Simulation summary

YNi2Cu [R-3m], (11-20) surface, 4.0 Å film / r2SCAN meta-GGA / calculated E_gap 0.00 eV
In₂Hf₆S [Fm-3m, #225] / r2SCAN meta-GGA / calculated ε(lowest unoccupied) − ε(highest occupied) 0.163 eV
(110) Ga₄IrFeY₂ surface [Amm2, #38], 8.9 Å thin film / HSE06 hybrid DFT (remark: not the ground state; doubtful: it includes the strain energy of another functional's geometry) / γ_surf 1.61 J m⁻²
(11-20) Zn₃CdS₂Te₂ surface [P3m1, #156], 10.3 Å thin film / DFT-LDA / calculated E_gap 1.29 eV